Computed values

According to PBEsol+D3(BJ), a neutral tellurium vacancy (VTe) (site 4 of 4) in a sheet of BiSbSeTe₂ (20 atoms per supercell, pure elements as reference) (remark: doubtful: it includes the strain energy of another functional's geometry) has an E_form of 1.32 eV.
At the GGA-PBE level, a neutral Ge-on-Ti antisite (site 2 of 2) in ZrTi2GeO8 (Pm) (24-atom cell, from the pure elements) shows an E_form of 4.89 eV.
According to LDA, a neutral copper vacancy (VCu) in Cu₄TiP₂As₂ (P4/mmm) (36 atoms per supercell, pure elements as reference) (remark: doubtful: it includes the strain energy of another functional's geometry) has an E_form of 0.49 eV.
According to GGA-PBEsol, a neutral As vacancy (next to 2 Al and 2 Ga) in Ga2AlAs2Sb (Imm2) (30-atom cell, from the pure elements) has an E_form of 3.39 eV.
According to PET-OMat-S (machine-learned potential), a neutral carbon vacancy (VC) (site 3 of 3) in Zr₈C₃N₅ (P1) (32 atoms per supercell, pure elements as reference) has an E_form of 1.46 eV.
At the LDA level, a neutral silicon vacancy (VSi) (site 2 of 2) in ordered Hf₀.₅Zr₀.₅SiO₄ (I4̄m2) (36 atoms per supercell, pure elements as reference) (remark: doubtful: it includes the strain energy of another functional's geometry) shows an E_form of 15.90 eV.
According to PBE+D3(BJ), a neutral sulfur vacancy (VS) (site 1 of 7) in ordered WS₁.₇₅Se₀.₂₅ (P3m1) (48 atoms per supercell, pure elements as reference) has an E_form of 3.57 eV.
At the r²SCAN level, neutral antisite phosphorus on the arsenic sublattice (PAs) (next to 4 In) in ordered In₀.₈Ga₀.₂P₀.₆As₀.₄ (Cm) (30 atoms per supercell, pure elements as reference) (remark: doubtful: it includes the strain energy of another functional's geometry) shows an E_form of -0.07 eV.